With mTASK, we obtain for GaAl2As2Bi (#8) (remark: doubtful) an electron effective mass m* of 0.19 m0.
With TASK, we obtain for YKF4 (#123) an electron effective mass m* of 3.76 m0.
Calculations on ordered CuGa0.5Al0.5SeS (#1) with DFT-PBEsol yield an electron effective mass m* of 0.13 m0.
With GLLB-SC, we obtain for B4N3P (#8) an electron effective mass m* of 0.37 m0.